Calculated properties

tetragonal Ga1 La1 O3 in I4/mcm; PBEsol; ΔE_f: -2.8 eV per atom